compound	symmetry	functional	result
CaLaCuFeO₆	Pc, no. 7	r2SCAN+U	stiffness matrix element C11 280 GPa; stiffness matrix element C12 120 GPa; stiffness matrix element C13 123 GPa; stiffness matrix element C22 243 GPa; stiffness matrix element C23 97.6 GPa; stiffness matrix element C33 285 GPa
EuAl	Pmmn	r²SCAN	electron occupation of the 5d subshell per europium atom 1.6; occupied Eu 5d band centre relative to E_F -1.73 eV; electron occupation of the 4f subshell per europium atom 6.8; occupied Eu 4f band centre relative to E_F -0.43 eV; electron occupation of the 3p subshell per aluminum atom 2.1; occupied Al 3p band centre relative to E_F -2.12 eV
Y₂NiGeO₆	P2₁/c, no. 14	r2SCAN+U	mean Ni spin moment together with the spin it induces in its surroundings 2 μ_B
YMg₃Rh	P2₁/m, no. 11	r²SCAN	imaginary part of the interband dielectric function at 3 eV 9.5; imaginary part of the interband dielectric function at 5 eV 3.9
K₂AuSb	Cmcm, no. 63	r2SCAN+rVV10	formation energy relative to the convex hull 0.0 meV per atom; crystal binding energy relative to isolated atoms 2.70 eV atom⁻¹; density ρ 5.01 g cm⁻³; heat of formation with spin-orbit effects included -0.576 eV atom⁻¹
BaAu₂As₄	Fddd, no. 70	r2SCAN+rVV10	electron occupation of the 4p subshell per arsenic atom 3.6; normalized first moment of the occupied As 4p projected density of states about the VBM -3.37 eV
C₁₁H₁₄BCoF₄	Cc, no. 9	r2SCAN+rVV10	minimum C–H interatomic distance 1.08 Å; minimum B–F interatomic distance 1.40 Å; minimum Co–C interatomic distance 2.01 Å
YMgPd₄Al₂	R3̄m, no. 166	r²SCAN	free-carrier plasma energy without interband screening 5.75 eV; lowest principal unscreened plasma frequency 5.10 eV; energy of the lowest plasmon mode 13.18 eV; negative of the ratio of the real to the imaginary part of the permittivity at 633 nm 1.6; percentage of solar radiation absorbed by an opaque slab 29 %; VLT (10 nm film) 48 %
La4GeBiN	Cmcm	r2SCAN+rVV10	ρλ along the worst axis 61.8 ×10⁻¹⁶ Ω m²; transport spin polarization 5 %
NiRhCuAl	F4̄3m, no. 216	r²SCAN	electron occupation of the 3d subshell per nickel atom 9.0; occupied Ni 3d band centre relative to E_F -1.55 eV; electron occupation of the 4d subshell per rhodium atom 8.6; occupied Rh 4d band centre relative to E_F -2.66 eV; electron occupation of the 3d subshell per copper atom 9.7; occupied Cu 3d band centre relative to E_F -2.62 eV
CsSnAsBr₆	P312, no. 149	r2SCAN+rVV10	hole effective mass m_h* in the (001) plane 17 m_0; hole mass parallel to the c-axis 23 m_0
Cs₂K₃CuAs₂	P6₃/mmc, no. 194	r2SCAN+rVV10	hole effective mass m_h* in the (001) plane 2.4 m_0; hole mass parallel to the c-axis 1.0 m_0